First-principles data

* 1T-SiTe2 (space group P-3m1), (10-11) surface: r2SCAN+rVV10 work function 5.30 eV
* Sr2YTaO6 (space group P21/c), (10-1) surface: DFT-r2SCAN surface energy 1.26 J/m2
* BaGe7N10 (space group #7): DFT-r2SCAN electronic permittivity by r2SCAN 4.71
* Al2CuAgTe4 (space group #82): DFT-HSE06 highest vibration at Γ, without the longitudinal shift, in HSE06 324 cm⁻¹, strength of the strongest infrared line in HSE06 614 km/mol per formula unit, strength per volume of all the infrared lines in HSE06 7.15 km/mol per Å³, share of the strongest infrared line in the strength of all, in HSE06 37 %, frequency of the strongest infrared line in HSE06 317 cm⁻¹
* MoNiP (space group P-62m): DFT-r2SCAN width of the hyperbolic range of photon energy 0.00 eV, chroma C* 1, lightness L* 75.6, redness a* 0.00, yellowness b* 1, least plasma energy over polarisations 2.61 eV
* ZrHf2GeO8 (space group #121): DFT-r2SCAN density 8.26 g/cm³, energy above competing phases 11 meV/atom, cohesive energy 7.04 eV/atom
* Fe5Ge2 (space group #12): DFT-r2SCAN formation energy -0.01 eV/atom
* InPbBi (space group Pnma): r2SCAN+rVV10 ratio of the second-greatest to the greatest of the three principal plasma energies 0.85, share of sunlight that a flat surface absorbs 21 %, transmittance of daylight through a film 200 nm thick 0.00 %, plasmonic quality −ε1/ε2 at 555 nm 1.04, reflectance at 555 nm 78 %, contrast of the reflectance between polarisations at 555 nm 3 points
* Bi2Sn2Mg (space group #36): DFT-r2SCAN volume 30.3 Å³/atom
* FeB-type MnB (space group #62): DFT-r2SCAN bulk modulus 271 GPa
* AlScO3 perovskite: DFT-r2SCAN lattice thermal conductivity along a at 300 K by the Boltzmann equation in r2SCAN 11.62 W/(m K), lattice thermal conductivity along b at 300 K by the Boltzmann equation in r2SCAN 10.78 W/(m K), lattice thermal conductivity along c at 300 K by the Boltzmann equation in r2SCAN 12.61 W/(m K), free path beyond which half of the heat is carried at 300 K by the Boltzmann equation in r2SCAN 39.5 nm, mean lattice thermal conductivity with one isotope of each element at 300 K by the Boltzmann equation in r2SCAN 11.70 W/(m K), share of the heat-carrying phonons' scattering that is by four-phonon collisions at 300 K by the Boltzmann equation in r2SCAN 7.1 %
* SnPtS (space group #198): a model fitted to full electron-phonon transport (PBEsol, on bands fitted to HSE06's, with spin-orbit coupling) best power factor with holes, as a mean over directions, by a model fitted to full matrix elements 54 μW/(cm K²)
* BeSiP2 (space group #122): the Bethe-Salpeter equation for an X-ray absorption spectrum (on r2SCAN's bands) cross-section at the first peak of the P K edge by the Bethe-Salpeter equation 0.25 Mb
* Fe4Mn5O12 (space group #2): r2SCAN+U bulk modulus 167 GPa
* B2 OsHf: DFT-r2SCAN net magnetic moment 0.00 μB/atom
* PbSe2 (space group P-3m1): r2SCAN+rVV10 formation energy -0.16 eV/atom
* Cd8Te7S (space group F-43m): DFT-HSE06 formation energy -0.59 eV/atom
* VSe2 (space group #187): r2SCAN+rVV10 formation energy -0.85 eV/atom
* Zn9Pd2Y3(123) surface (space group #71): DFT-r2SCAN surface energy 1.26 J/m2
* rhombohedral Bi2Te3 (space group #166): strained cells' stresses (r2SCAN+D4) longitudinal modulus, as AMSET was given it 49 GPa
* wurtzstannite SnZnCu2S4, temperature: 300, bands: hse06, doping: 19: r2SCAN's bands fitted to HSE06's (with spin-orbit coupling) band gap of the bands used, in HSE06 with spin-orbit coupling, negative for an overlap 1.22 eV
* AlSr2H7 (space group #15): DFT-HSE06 computed band gap 4.10 eV
* ZnTi3N (space group #63): DFT-r2SCAN shear modulus 106 GPa, Young's modulus 260 GPa
* Ba2HfO4 (space group I4/mmm): DFT-r2SCAN computed least direct gap 4.04 eV
* InAuMgSe3 (space group #8): r2SCAN+rVV10 volume 27.0 Å³/atom
* Mn2GeO6 (space group #162): DFT-r2SCAN volume 9.0 Å³/atom
* CuZn2AlTe4 (space group I-42m): r2SCAN, for one domain at 0 K size of the longitudinal piezoelectric coefficient d along c 0.0 pC/N
* AlFeCo2 (space group #225): Meep, on r2SCAN wire-grid extinction ratio at 365 nm 28.0 dB, wire-grid transmittance at 365 nm 69 %
* In2Rb4S5 (space group #2): a photodiode's simulation (drift-diffusion, with HSE06's gap and AMSET on r2SCAN's bands) photodiode bandwidth 0.58 GHz, bandwidth-efficiency product 0.57 GHz, saturation current density 12.4 A/cm², quantum efficiency at 355 nm 98 %
* ZrTiInN (space group P-3m1): DFT-r2SCAN formation energy -1.19 eV/atom
* Sc2SeS2 (space group #71), carriers: holes: full matrix elements in PBEsol, on HSE06's bands hole mobility from full matrix elements 120 cm²/(V s)
* ordered BaHf0.5Ti0.5O3 (space group #225): DFT-r2SCAN net magnetic moment 0.00 μB/atom